## Cd$_2$Pb$_4$Se$_5$Te (No. 164)
DFT (PBEsol) results
remark: doubtful: the gap is so narrow that the bands may be inverted
CBM effective mass: 0.14 mₑ